[r2SCAN] Ga3Ir5Mg4 (I-4m2): energy of formation = -0.46 eV per atom
[r2SCAN] Ba2CoF6 (I4/mmm): energy of formation = -3.54 eV per atom
[r2SCAN] SrPtSb (P63/mmc): energy of formation = -1.07 eV per atom
[HSE06] NiAs-type manganese selenide (P6_3/mmc): energy of formation = -1.05 eV per atom [lab value: MnSe (α, Fm-3m): formation enthalpy = -177.9 kJ/mol (298 K)]